First-principles data

* Cs3Sb (space group P63/mmc): r2SCAN (remark: doubtful) N(E) within ~0.2 eV of E$_F$ 0.143 states/eV per atom
* GaInCdSe$_4$ (space group P222, orthorhombic): r2SCAN+rVV10 calculated E$_g$ 1.29 eV
* AlGaInN$_3$ (space group Cm, monoclinic), +1% strain applied along the [100] axis: PBE average electron effective mass 0.15 m_0
* Ni$_2$Co$_4$Fe$_3$Si$_3$ (space group P-3m1, trigonal): WC (remark: doubtful: the average over energy may be far from the value at the Fermi level itself, and can even change the other way) N(E) within ~0.4 eV of E$_F$ 0.917 states/eV per atom